{"formula": "germanium (100) surface, initially bare with p(2×2) buckled dimers, with 7.8 × 10¹⁴ Cl atoms/cm² adsorbed", "case": "reaction HCl(g) → Cl(surface) + 1/2 H2(g), 1.28 nm² surface cell", "xc": "rev-vdW-DF2//r²SCAN+rVV10", "remark": "r2SCAN+rVV10 missed its lab check on metals; a rebuilt layer, which a real surface needn't reach", "average ΔE of reaction over the coverage range from zero to the present coverage [eV]": -0.90}
{"formula": "initially unpassivated molybdenum (211) surface with sulfur adsorbed to an areal density of 4.1 atoms/nm²", "case": "reaction H2S(g) → S(surface) + H2(g), 0.97 nm² surface cell", "xc": "RPBE//r²SCAN+rVV10", "remark": "r2SCAN+rVV10 missed its lab check; r2SCAN+rVV10's magnetism here may be an artefact", "average ΔE of reaction over the coverage range from zero to the present coverage [eV]": -2.33}
{"formula": "initially bare GaN(10-10), after adsorbing 8.1 Cl per nm²", "case": "reaction HCl(g) → Cl(surface) + 1/2 H2(g), 0.99 nm² cell", "xc": "r²SCAN+rVV10", "remark": "not checked against measurements; a rebuilt layer, which a real surface needn't reach", "average ΔE of reaction over the coverage range from zero to the present coverage [eV]": -0.72}
{"formula": "initially bare tetragonal SrTiO3(001), SrO-ended, after replacing 9.9 O per nm² by S", "case": "reaction O(surface) + 1/2 S2(g) → S(surface) + 1/2 O2(g), 1.21 nm² surface cell", "xc": "RPBE//r²SCAN+rVV10", "remark": "not checked against measurements; the slab may be too thin; this coverage is unstable against its neighbours, or a lower structure was missed", "average ΔE of reaction over the coverage range from zero to the present coverage [eV]": 1.73}
{"formula": "fluorinated bixbyite Y2O3(111) (3.1 bridging F/nm²) after adsorption of 0.5 HF/nm²", "case": "reaction HF(g) → HF(surface, split or whole), 1.94 nm² surface cell", "xc": "HSE06//r²SCAN+rVV10", "remark": "not checked against measurements", "average ΔE of reaction over the coverage range from zero to the present coverage [eV]": -2.07}
{"formula": "initially bare W(110), after adsorbing 1.2 Br per nm²", "case": "reaction Br(g) → Br(surface), 0.85 nm² cell", "xc": "rev-vdW-DF2//r²SCAN+rVV10", "remark": "r2SCAN+rVV10 missed its lab check", "average ΔE of reaction over the coverage range from zero to the present coverage [eV]": -3.88}
{"formula": "silicon (110) surface, fully hydrogen-terminated with one H per top Si atom, after adsorbing 2.4 HF per nm²", "case": "reaction HF(g) → HF(surface, split or whole), 1.25 nm² surface cell", "xc": "RPBE//r²SCAN+rVV10", "remark": "r2SCAN+rVV10 missed its lab check on metals; a rebuilt layer, which a real surface needn't reach", "average ΔE of reaction over the coverage range from 1.6 per nm² to the present coverage [eV]": -0.60}
{"formula": "initially bare Au(100), after adsorbing 8.9 F per nm²", "case": "reaction 1/2 F2(g) → F(surface), 1.34 nm² cell", "xc": "r²SCAN+rVV10", "remark": "this method missed its lab check; a rebuilt layer, which a real surface needn't reach", "average ΔE of reaction over the coverage range from zero to the present coverage [eV]": -1.99, "average ΔE of reaction over the coverage range from 5.9 per nm² to the present coverage [eV]": -1.72}
{"formula": "initially unpassivated rhodium (100) surface with chlorine adsorbed to an areal density of 10.5 atoms/nm²", "case": "reaction 1/2 Cl2(g) → Cl(surface), 1.15 nm² surface cell", "xc": "rev-vdW-DF2//r²SCAN+rVV10", "remark": "r2SCAN+rVV10 missed its lab check; r2SCAN+rVV10's magnetism here may be an artefact", "average ΔE of reaction over the coverage range from zero to the present coverage [eV]": -1.75, "average ΔE of reaction over the coverage range from 7.0 per nm² to the present coverage [eV]": -1.01}
{"formula": "initially bare TiN(100), after adsorbing 5.6 I per nm²", "case": "reaction 1/2 I2(g) → I(surface), 0.71 nm² cell", "xc": "rev-vdW-DF2//r²SCAN+rVV10", "remark": "not checked against measurements", "average ΔE of reaction over the coverage range from zero to the present coverage [eV]": -1.58, "average ΔE of reaction over the coverage range from 2.8 per nm² to the present coverage [eV]": -1.48}
{"formula": "pristine 4H-SiC(11-20) slab after HCl adsorption at 7.5 per nm²", "case": "reaction HCl(g) → HCl(surface, split or whole), 1.07 nm² surface cell", "xc": "r²SCAN+rVV10", "remark": "this method missed its lab check on metals", "average ΔE of reaction over the coverage range from zero to the present coverage [eV]": -3.49, "average ΔE of reaction over the coverage range from 3.7 per nm² to the present coverage [eV]": -3.39}
{"formula": "Si0.5Ge0.5(100)-p(2×2) buckled dimers + 4.9 H/nm² (adsorbed on the bare surface)", "case": "reaction 1/2 H2(g) → H(surface), 1.23 nm² surface cell", "xc": "HSE06//r²SCAN+rVV10", "remark": "r2SCAN+rVV10 missed its lab check on metals; one random arrangement of the alloy", "average ΔE of reaction over the coverage range from zero to the present coverage [eV]": -0.83, "average ΔE of reaction over the coverage range from 3.3 per nm² to the present coverage [eV]": -0.86}
{"formula": "F-substituted α-quartz SiO2(0001) (4.9 O nm⁻² removed from the clean siloxane surface, 2 F added per O removed)", "case": "reaction O(surface) + 2 HF(g) → 2 F(surface) + H2O(g), 1.44 nm² surface cell", "xc": "RPBE//r²SCAN+rVV10", "remark": "not checked against measurements; a rebuilt layer, which a real surface needn't reach", "average ΔE of reaction over the coverage range from 3.5 per nm² to the present coverage [eV]": -1.20}
{"formula": "C54-type TiSi2(001), clean and reconstructed, after I adsorption at 7.7 nm⁻²", "case": "reaction 1/2 I2(g) → I(surface), 1.57 nm² surface cell", "xc": "RPBE//r²SCAN+rVV10", "remark": "not checked against measurements; a rebuilt layer, which a real surface needn't reach", "average ΔE of reaction over the coverage range from zero to the present coverage [eV]": -0.98, "average ΔE of reaction over the coverage range from 5.1 per nm² to the present coverage [eV]": 0.10}
{"formula": "initially unpassivated ruthenium (0001) surface with iodine adsorbed to an areal density of 7.9 atoms/nm²", "case": "reaction I(g) → I(surface), 0.76 nm² surface cell", "xc": "RPBE//r²SCAN+rVV10", "remark": "r2SCAN+rVV10 missed its lab check", "average ΔE of reaction over the coverage range from zero to the present coverage [eV]": -1.94}
{"formula": "initially bare InP(110), after adsorbing 16.3 O per nm²", "case": "reaction 1/2 O2(g) → O(surface), 1.47 nm² cell", "xc": "r²SCAN+rVV10", "remark": "this method missed its lab check on metals; a rebuilt layer, which a real surface needn't reach", "average ΔE of reaction over the coverage range from zero to the present coverage [eV]": -3.14, "average ΔE of reaction over the coverage range from 12.2 per nm² to the present coverage [eV]": -3.15}